We ran HSE06@PBE on a rock salt NaBr(0 0 1) slab (Fm-3m) (15.1 Å thick film) and found that its theoretical band gap is 5.26 eV. Experiment gives bulk NaBr (rock-salt, Fm-3m) a band gap of 7.5 eV (approximate). When CdAl2Se4 (C2) is calculated with PBEsol, the harmonic average of the effective mass of holes over crystal directions is 0.394 m_e. We ran PET-MAD-S 1.6 (machine-learned potential) on the (001) surface of TiRu2 (I41/amd) (11.7 Å film) and found that its surface formation energy is 2.52 J/m². When a Zn3SSe2(10-10) slab (P6_3mc) (10.3 Å thick film) is calculated with PBE, the surface formation energy is 0.29 J/m².